- C10H14Cd2Cl4CuN4O8 (P-1): r²SCAN+rVV10 hole effective mass m_h* at 3° from [100] 27 m0
- Ir5Ta4Mg (P4/mmm): r²SCAN ε_2 at 3 eV excluding the intraband (Drude) term 24, ε_2 at 5 eV excluding the intraband (Drude) term 12
- VMoPd4 (Pmmm): r²SCAN electron occupation of the 3d subshell per vanadium atom 3.8, E_F-referenced center of mass of the occupied V 3d partial DOS -1.73 eV, electron occupation of the 4d subshell per molybdenum atom 5.1, E_F-referenced center of mass of the occupied Mo 4d partial DOS -2.73 eV, electron occupation of the 4d subshell per palladium atom 9.2, E_F-referenced center of mass of the occupied Pd 4d partial DOS -3.48 eV
- Bi3AmRu4O14 (R-3m): r²SCAN formation energy from the elements -1.46 eV/atom